Calculated properties

Task: estimate the vdW-DF-cx result for the (100) surface of rutile VO2 (P42/mnm) (6.9 Å film).
Answer: work function Φ 5.73 eV
Measurements on VO2 (P21/c) find a work function of 4.81 eV.

Task: estimate the GGA-PBEsol result for neutral antisite Si on the Sn sublattice in trigonal ordered Ge0.5SiSn0.5C (P3m1, #156) (supercell size: 24 atoms).
Answer: electronic DOS in a window of about ±0.4 eV centered on the Fermi energy 0.132 states/eV per atom

Q: What does GFN1-xTB (tight binding) give for neutral antisite Si on the C sublattice in tetragonal Ge2SiC (P-4m2, #115) (supercell size: 32 atoms)?
A: The electronic DOS in a window of about ±0.4 eV centered on the Fermi energy is 0.144 states/eV per atom.

Task: estimate the revPBE+D3(BJ) result for cubic LuIn3 (Pm-3m, #221).
Answer: electronic DOS in a window of about ±0.2 eV centered on the Fermi energy 0.420 states/eV per atom

Task: estimate the r²SCAN result for cubic LaH3(110) surface (slab thickness = 11.7 Å).
Answer: specific surface energy 0.76 J m⁻²

Task: estimate the GGA-PBE result for the (010) surface of WP2 (Cmc21) (5.6 Å film).
Answer: electronic DOS in a window of about ±0.2 eV centered on the Fermi energy 0.755 states/eV per atom

Q: What does r²SCAN give for body-centered cubic K(001) surface (slab thickness = 10.4 Å) (remark: doubtful)?
A: The electronic DOS in a window of about ±0.2 eV centered on the Fermi energy is 0.999 states/eV per atom.

Q: What does r²SCAN+D3(BJ) give for orthorhombic In5NP3As(010) surface (Imm2, #44) (slab thickness = 4.1 Å)?
A: The E_vac − E_CBM is 4.37 eV.

Q: What does DFT-LDA give for orthorhombic TiSi(100) surface (Cmmm, #65) (slab thickness = 3.6 Å)?
A: The electronic DOS in a window of about ±0.2 eV centered on the Fermi energy is 1.221 states/eV per atom.

Q: What does WC give for trigonal CuInSSe(11-20) surface (P3m1, #156) (slab thickness = 4.0 Å)?
A: The E_vac − E_CBM is 4.05 eV.

Q: What does GGA-PBE give for trigonal ordered HgS0.5Se0.5(11-20) surface (P3m1, #156) (slab thickness = 4.3 Å) (remark: doubtful: it includes the strain energy of another functional's geometry)?
A: The specific surface energy is 0.07 J m⁻².

Q: What does GGA-PBEsol give for trigonal HfMoCN (P3m1, #156)?
A: The electronic DOS in a window of about ±0.2 eV centered on the Fermi energy is 0.374 states/eV per atom and the Fermi velocity averaged over the Fermi surface is 3.475 10⁵ m/s.